Computed values

* N1 W1 [Pm3̄m], B interstitial defect (Bᵢ), most stable site, B next to 6 W: DFT (r2SCAN) shortest B-W distance 2.15 Å, distance of B from the nearest ideal W site 2.05 Å